| crystal | system | method | remark | result |
|---|---|---|---|---|
| Si vacancy near the interface of ZrO2/SiO2 on (001)-oriented Si | 1.7 Å into the Si from interface 1, the upper (001) face of Si against SiO2, at a site bonded to 4 Si | HSE06 hybrid DFT | one site in one model; this method missed its lab check | isotropic 29Si hyperfine parameter at the most spin-polarized atom in charge state -1 -448.6 MHz |
| C vacancy with added 2 H near the interface of nitrided SiO2 on the polar faces of 4H-SiC | 3.8 Å into the 4H-SiC from interface 1, the Si face, (0001), of 4H-SiC against nitrided SiO2 | HSE06 hybrid DFT | one site in one model; this method missed its lab check | isotropic 29Si hyperfine parameter at the most spin-polarized atom in charge state +1 -185.9 MHz |
| V_Si near the SiO2/Si(001) interface, model 3 | 7.6 Å into the Si from interface 1, at a site bonded to 4 Si | HSE06 hybrid DFT | one site in one model; this method missed its lab check | isotropic 29Si hyperfine parameter at the most spin-polarized atom in charge state +1 -264.9 MHz |
| interstitial H near the interface of Al2O3 on Si(001) | 0.2 Å into the amorphous Al2O3 from interface 1, the upper (001) face of Si against Al2O3, bonded to 1 O at charge +1, bonded to 1 Si at charge -1 | HSE06 hybrid DFT | one site in one model; its rebonding leaves an atom further out short of a bond; this method missed its lab check | isotropic 29Si hyperfine parameter at the most spin-polarized atom in charge state 0 -388.6 MHz |
| interstitial O near the interface of SiO2 on Si0.75Ge0.25(110) strained to Si | 1.8 Å into the Si0.75Ge0.25 from interface 1, bonded to 2 Si at charge 0, bonded to 2 Si at charge -2 | HSE06 hybrid DFT | one site in one model; this method missed its lab check | isotropic 29Si hyperfine parameter at the most spin-polarized atom in charge state -1 -103.0 MHz |
| (V_N + 2H) defect near the interface of Si3N4 with the Si(001) substrate | 0.3 Å into the amorphous Si3N4 from interface 1 | HSE06 hybrid DFT | one site in one model; the passivant doesn't stay bonded at the defect; this method missed its lab check | isotropic 29Si hyperfine parameter at the most spin-polarized atom in charge state 0 -319.6 MHz |
| oxygen vacancy near the a-SiO2/β-Ga2O3(010) interface | 5.8 Å into the amorphous SiO2 from interface 1, at a site bonded to 2 Si | HSE06 hybrid DFT | one site in one model; this method missed its lab check | isotropic 29Si hyperfine parameter at the most spin-polarized atom in charge state +1 -1108.0 MHz |
| silicon dangling bond back-bonded to three N atoms with an S atom added, near the interface of SiO2 on Si3N4 | 6.8 Å into the amorphous Si3N4 from interface 1 | HSE06 hybrid DFT | one site in one model; the passivant also bonds to other atoms; its rebonding leaves an atom further out short of a bond; this method missed its lab check | isotropic 29Si hyperfine parameter at the most spin-polarized atom in charge state 0 -872.6 MHz |
| interstitial H atom near the interface of a Si4O5N2 layer on Si(001) | 0.0 Å into the amorphous Si4O5N2 from interface 1, bonded to 1 Si at charge +1, bonded to 1 Si at charge -1 | HSE06 hybrid DFT | one site in one model; its rebonding leaves an atom further out short of a bond; this method missed its lab check | isotropic 29Si hyperfine parameter at the most spin-polarized atom in charge state 0 -253.4 MHz |
| Se on Si's site near the interface of pseudomorphic Si0.75Ge0.25 on Si(001) | 2.1 Å into the Si0.75Ge0.25 from interface 1, at a site bonded to 4 Si | HSE06 hybrid DFT | one site in one model; this method missed its lab check | isotropic 29Si hyperfine parameter at the most spin-polarized atom in charge state +1 -39.0 MHz |